DFT results

Task: estimate the r²SCAN-D4//ωB97X-D3(BJ) result for the gas-phase dissociation GeMe3(OCH2CF3) → GeMe2(OCH2CF3) + CH3 (remark: not checked against measurements).
Answer: dissociation energy at 0 K 3.14 eV